DFT results

Calculations on Zr2N2Te (space group Immm) with DFT (r2SCAN) yield an elastic constant (C11) of 228 GPa, an elastic constant (C12) of 86.6 GPa, an elastic constant (C13) of 70.7 GPa, an elastic constant (C22) of 213 GPa, an elastic constant (C23) of 66.0 GPa and an elastic constant (C33) of 175 GPa.

With DFT (r2SCAN), we obtain for Y3Fe8Al (space group R3m) a states at the Fermi level of 0.65 per eV per atom.

With DFT (r2SCAN), we obtain for BaPd5P3 (space group Cmcm) a resistivity times mean free path along worst axis of 55.2 ×10⁻¹⁶ Ω m².

With DFT (r2SCAN), we obtain for YAgF4 (space group I41/amd) an electron density of states mass of 0.57 m_e, an effective density of conduction states at 300 K of 1.1e+19 per cm³, a distance to the next conduction band of 2.14 eV, a hole mass of 10 m_e, a hole density of states mass of 9.6 m_e and an effective density of valence states at 300 K of 7.5e+20 per cm³.

With DFT (r2SCAN), we obtain for PtNi8Si4B2 (space group I-42m) a unscreened plasma energy of free electrons of 2.82 eV, a least unscreened plasma energy over polarisations of 1.80 eV, a lowest plasmon of 21.25 eV, a sunlight absorbed by an opaque piece of 46 %, a daylight through a 10 nm film of 23 % and a width of hyperbolic range of 0.00 eV.

With r²SCAN+rVV10, we obtain for RhPd2Se6 (space group C2/m) a colour CIELAB (L*) of 78, a colour CIELAB (a*) of 0.00, a colour CIELAB (b*) of 0.00 and a colour CIELAB (C*) of 0.00.

With DFT (r2SCAN), we obtain for Sn2PdMgLa (space group I-4m2) a states at the Fermi level per eV per atom of its element (La 5d) of 0.48, a states at the Fermi level per eV per atom of its element (La 4f) of 0.071, a states at the Fermi level per eV per atom of its element (Pd 4d) of 0.15, a states at the Fermi level per eV per atom of its element (Sn 5s) of 0.019 and a states at the Fermi level per eV per atom of its element (Sn 5p) of 0.24.

With DFT (r2SCAN), we obtain for TaZr14Hf (space group Amm2) a states at Fermi level with spin-orbit coupling of 1.10 per eV per atom and a cohesive energy with spin-orbit coupling of 5.65 eV/atom.

Calculations on C14H15NO6 (space group P-1) with r²SCAN+rVV10 yield a mean Bader basin volume (C) of 9.2 Å³, a mean Bader basin volume (H) of 6.5 Å³, a mean Bader basin volume (O) of 15.8 Å³ and a mean Bader basin volume (N) of 6.8 Å³.

With DFT (r2SCAN), we obtain for AlAuCu2Sc4 (space group R-3m) an interband ε2 (3 eV) of 10 and an interband ε2 (5 eV) of 9.0.

Calculations on C32H26CoF6N2O6 (space group P-1) with r²SCAN+rVV10 yield an electron density of states mass of 8.1 m_e, an effective density of conduction states at 300 K of 5.8e+20 per cm³, a distance to the next conduction band of its spin of 0.11 eV, a distance to the conduction bottom of the other spin of 0.17 eV, a hole density of states mass of 13 m_e and an effective density of valence states at 300 K of 1.2e+21 per cm³.

Calculations on Cs2NaAu3C6N6 (space group P63/mmc) with r²SCAN shifted to the HSE06 gap yield a refractive index at long wavelengths of 1.84, an electronic permittivity of 3.38, a refractive index at 589 nm of 1.93, a birefringence at long wavelengths of 0.220, a birefringence at 589 nm of 0.169 and a Abbe number of 11.

Calculations on Y8CN3S3 (space group R-3m) with DFT (r2SCAN) yield a states at the Fermi level of 0.33 per eV per atom.

Calculations on IrTaTi2 (space group Ama2) with DFT (r2SCAN) yield a bulk modulus of 205 GPa.

With DFT (r2SCAN), we obtain for Y6MnSn2 (space group P-62m) an elastic constant (C11) of 110 GPa, an elastic constant (C12) of 27.8 GPa, an elastic constant (C13) of 42.4 GPa, an elastic constant (C33) of 70.1 GPa and an elastic constant (C44) of 45.2 GPa.

Calculations on Nb2Sr6O11 (space group P1) with DFT (r2SCAN) yield a bulk modulus of 99 GPa.

With r²SCAN+rVV10, we obtain for C14H19NO (space group P21) a field gradient Vzz (O) of -17.7 ×10²¹ V/m², a field gradient's asymmetry (O) of 0.31, a quadrupole coupling size (O) of 11.0 MHz, a highest NQR line (O) of 3.23 MHz, a field gradient Vzz (N) of -9.33 ×10²¹ V/m² and a field gradient's asymmetry (N) of 0.22.

With DFT (r2SCAN), we obtain for Cr4W3V2 (space group P-3m1) a shear modulus of 110 GPa, a Young's modulus of 277 GPa, a Poisson ratio of 0.26, a density of 11.8 g/cm³, a hydrostatic bulk modulus of 190 GPa and a universal anisotropy index of 0.38.

With DFT (r2SCAN), we obtain for Mn2La2Ge2N (space group C2/m) a plasma frequency of 1.05 eV, a rms Fermi velocity of 2.03 ×10⁵ m/s, a resistivity times mean free path of 98.5 ×10⁻¹⁶ Ω m², a lowest plasma frequency of 0.71 eV, a highest plasma frequency of 1.41 eV and a resistivity times mean free path along best axis of 59.4 ×10⁻¹⁶ Ω m².

Calculations on Ti3Cr2Ca3O12 (space group Ia-3d) with r²SCAN+U yield an effective density of valence states at 300 K of 4.4e+20 per cm³, a distance to the next valence band of its spin of 0.00 eV and a distance to the valence top of the other spin of 0.04 eV.

Calculations on TaLaN2 (space group Pnma) with hybrid DFT (HSE06) yield a computed band gap of 0.00 eV.

Calculations on Hg2VO7As (space group Cm) with DFT (r2SCAN) yield a computed least direct gap of 2.61 eV and a computed band gap with spin-orbit coupling of 1.91 eV.

Calculations on ScLaTe3 (space group Pnma) with r²SCAN+rVV10 yield a volume of 31.5 Å³ per atom.

Calculations on Na3YPu2Te6 (space group C2/m) with r²SCAN+rVV10 yield an energy above hull of 0.0 meV/atom, a cohesive energy of 3.95 eV/atom, a density of 6.10 g/cm³ and a formation energy with spin-orbit coupling of -1.416 eV/atom.

With DFT (r2SCAN), we obtain for In2Ir2RhY3Ge (space group Amm2) an electrons per atom (filled shells, Y 4d) of 2.0, a band centre from the Fermi level (filled shells, Y 4d) of -2.68 eV, an electrons per atom (filled shells, Rh 4d) of 8.4, a band centre from the Fermi level (filled shells, Rh 4d) of -2.53 eV, an electrons per atom (filled shells, Ir 5d) of 8.2 and a band centre from the Fermi level (filled shells, Ir 5d) of -2.43 eV.

Calculations on VCu2KCl8 (space group P-1) with r²SCAN+rVV10 yield a mean spins with what they induce (Cu) of 0.50 μB and a mean spins with what they induce (V) of 1 μB.

With DFT (r2SCAN), we obtain for NiYAs2 (space group P4/nmm) a mean Bader basin volume (Y) of 14.9 Å³, a mean Bader basin volume (Ni) of 12.5 Å³ and a mean Bader basin volume (As) of 22.8 Å³.

With r²SCAN+rVV10, we obtain for CuAgCs2Br4 (space group Fddd) a mean Bader charge (Cs) of 0.85 e, a mean Bader charge (Ag) of 0.40 e, a mean Bader charge (Cu) of 0.51 e and a mean Bader charge (Br) of -0.65 e.

Calculations on YLaAs2 (space group R-3m) with r²SCAN+rVV10 yield a resistivity times mean free path along worst axis of 199 ×10⁻¹⁶ Ω m².

Calculations on CuPtSe4 (space group P2/m) with DFT (r2SCAN) yield a volume of 20.8 Å³ per atom.

Calculations on In5CuRh6 (space group Cmmm) with DFT (r2SCAN) yield an absorption of a small sphere in water (400 to 700 nm) of 18 μm²/μm³ and an absorption of a small sphere in water (700 to 1350 nm) of 5.6 μm²/μm³.

Calculations on PdAu3 (space group Pmmn) with DFT (r2SCAN) yield a width of hyperbolic range of 0.00 eV and a mean interband ε2 from 800 to 2500 nm of 14.